DFT results

formula; space group; case; method; remark; directional harmonic mean hole mass ⟨1/mh*⟩⁻¹ [mₑ]
cubic strontium titanium oxide; -; (001) plane strained biaxially by -0.75%; AM05; doubtful; 1.159
HfTiC2O8; I-4m2; at 1.5 GPa; vdW-DF-cx; -; 1.951